[r²SCAN+rVV10] Ta2WTe (space group P4/nmm): shear modulus = 44 GPa, Young's modulus = 113 GPa
[r²SCAN+U] CrTi16V7O40 (space group No. 1): shear modulus = 86 GPa, Young's modulus = 224 GPa
[r2SCAN meta-GGA] ScTiGa4 (space group No. 119): shear modulus = 66 GPa, Young's modulus = 162 GPa
[r2SCAN meta-GGA] Cu5SeS2 (space group No. 36): shear modulus = 18 GPa, Young's modulus = 49 GPa
[r2SCAN meta-GGA] Ni3GeSi5 (space group No. 129): shear modulus = 58 GPa, Young's modulus = 154 GPa
[r2SCAN meta-GGA] ZrZn3Al2 (space group No. 123): shear modulus = 64 GPa, Young's modulus = 158 GPa
[r2SCAN meta-GGA] MgRhIr2AlGe (space group No. 62): shear modulus = 86 GPa, Young's modulus = 227 GPa
[r2SCAN meta-GGA] Ba2AuAs (space group Fm-3m): shear modulus = 22 GPa, Young's modulus = 56 GPa
[r²SCAN+rVV10] orthorhombic As2O5: shear modulus = 51 GPa, Young's modulus = 132 GPa
[r2SCAN meta-GGA] HfNi (space group No. 62): shear modulus = 41 GPa, Young's modulus = 112 GPa
[r2SCAN meta-GGA] SrZn2Si2 (space group No. 139): shear modulus = 47 GPa, Young's modulus = 116 GPa
[r2SCAN meta-GGA] Pt2GaSb (space group Pmmn): shear modulus = 38 GPa, Young's modulus = 104 GPa
[r2SCAN meta-GGA] AgCuS (space group No. 63): shear modulus = 16 GPa, Young's modulus = 45 GPa
[r2SCAN meta-GGA] NaCd2Ta2N5 (space group No. 36): shear modulus = 39 GPa, Young's modulus = 105 GPa
[r²SCAN+rVV10] Li29MgZnO(CN2)15(NH2) (space group No. 8): shear modulus = 14 GPa, Young's modulus = 38 GPa
[r2SCAN meta-GGA] ZrRh2 (space group Pnma): shear modulus = 58 GPa, Young's modulus = 158 GPa
[r2SCAN meta-GGA] Ni3Cu6Ag2Au2Al6 (space group No. 65): shear modulus = 46 GPa, Young's modulus = 126 GPa
[r2SCAN meta-GGA] Sc10Zr5Ru10Ag9Si (space group No. 79): shear modulus = 55 GPa, Young's modulus = 143 GPa
[r²SCAN+U] SrY2Co2Si3O12 (space group No. 142): shear modulus = 78 GPa, Young's modulus = 201 GPa
[r²SCAN+rVV10] FeGeSi30 (space group No. 1): shear modulus = 63 GPa, Young's modulus = 156 GPa
[r2SCAN meta-GGA] K2NiF4-type Sr2FeO4: shear modulus = 71 GPa, Young's modulus = 179 GPa
[r²SCAN+rVV10] Cs2MgCl4 (space group No. 62): shear modulus = 7 GPa, Young's modulus = 18 GPa
[r2SCAN meta-GGA] Y2Be2O5 (space group No. 15): shear modulus = 97 GPa, Young's modulus = 243 GPa
[r2SCAN meta-GGA] La8LuSc7SbAsSe12S8Br2 (space group P1): shear modulus = 34 GPa, Young's modulus = 86 GPa